AgScS2 (P-3m1) by HSE => calculated band gap E_g 1.86 eV
tantalum oxide dichloride (C2/m) by HSE06+D3 => calculated lowest direct bandgap 1.92 eV, density 5.73 g/cc
Be2SiS4 (I-4) by r²SCAN => m_e* 0.40 m_e
Cs2Te5 (C2/m) by r2SCAN+rVV10 => magnetization M 0.00 Bohr magnetons per atom
Ba2TiPoO6 (R-3) by HSE => calculated band gap E_g 3.35 eV
TiWS5 (Pmn21) by r2SCAN+rVV10 => decomposition energy (negative if stable) 31 meV per atom
CaHg2Cd3 (P6/mmm) by r²SCAN => magnetization M 0.00 Bohr magnetons per atom
LiMg2Pt3Sb3 (P3m1) by r²SCAN => cell volume per atom 20.3 Å³/atom
LiLaAl2 (Fm-3m) by r²SCAN => ΔE_f -0.20 eV/atom
barium hydroxybromide (P63mc) by r²SCAN => magnetization M 0.00 Bohr magnetons per atom
MgHgIn (P4mm), wavelength: 250, thickness: 10 by GGA-PBEsol => C* value in CIELAB colour space 1, fraction of incident solar radiation absorbed by a flat surface 11 %, visible light transmission (VLT) at 10 nm film thickness 18 %, width of the energy window where the principal components of Re ε differ in sign 0.00 eV, reflectance difference between polarizations at 250 nm 0 points
KInO2 (R-3m) by r²SCAN => optical dielectric constant calculated with r2SCAN 3.60